Simulation summary

[PBEsol ΔSCF on r²SCAN+rVV10 geometries] Ir(111), with a quarter layer of O in fcc hollows (2×2), Cl atom (bonded to Ir of the surface) of reacted Cl2 (split into 2 × Cl (on Ir)), coverage 0.98 per nm² (remark: not checked against measurements; other products may be lower): Cl 2p3/2 BE shift vs. Cl bound to Cl in Cl2(g), with the adsorbate-free surface's work function added = -5.16 eV
[RPBE] O vacancy near the interface of Al2O3 on cation-terminated In0.5Ga0.5As(001), 0.1 Å into the In0.5Ga0.5As from interface 1, the upper cation-terminated (001) face of In0.5Ga0.5As against Al2O3, total charge 0, reaction: the O vacancy + H2 → 2 H on its cations (remark: one path at one site in one model; an end point may not be fully relaxed; not checked against measurements): barrier for the forward reaction = 2.03 eV
[r²SCAN molecular dynamics] W(100) without adsorbates, one impact of a neutral 8 eV He atom, incident along the normal, on a line that passes 1.19 Å from W at the top and 1.11 Å from W 1.5 Å below the top, slab at 0 K (remark: not checked against measurements; one trajectory, not a mean): kinetic energy of the reflected helium atom = 7.52 eV, fraction of incident energy retained by the reflected He = 94.0 %, exit angle of the scattered He from the surface normal = 39 degrees, θ_scat of reflected He (measured from the incident direction) = 141 degrees
[r²SCAN+rVV10] clean GaN(000-1)-(2×2) with Ga adatoms, reaction SiH4(g) → SiH3* + H* (dissociative adsorption; SiH3 goes to the Ga adatom and H to the N rest atom) at an adatom and the nearest rest atom (bare Ga and bare N), A = 1.05 nm² per surface cell (remark: not checked against measurements): adsorption energy prior to reaction, negative for binding = -0.45 eV, reaction energy relative to the separated reactants = -3.03 eV